Task: estimate the PBEsol result for neutral antisite arsenic on the phosphorus sublattice (site 2 of 4) in Ga7AlP4As4 (R3m) (48-atom simulation cell).
Answer: calculated largest energy gap near the Fermi level 1.014 eV and calculated HOMO-LUMO gap 1.014 eV

Task: estimate the r²SCAN+D3(BJ)-ATM result for the (11-20) MgCd2HgTe4 surface (R3m) (11.5 Å thick film) (remark: doubtful: it includes the strain energy of another functional's geometry).
Answer: specific surface energy 0.4 J/m²

Task: estimate the LDA result for the (110) surface of MgRuIrSn (F-43m) (4.4 Å film).
Answer: mean density of states in a window of roughly ±0.2 eV centred on E_F 1.144 states/eV per atom

Q: What does HISS give for copper replacing silver in Pd2AgSe4 (I41/amd) (site fraction 1/4)?
A: The mean density of states in a window of roughly ±0.4 eV centred on E_F is 0.410 states/eV per atom.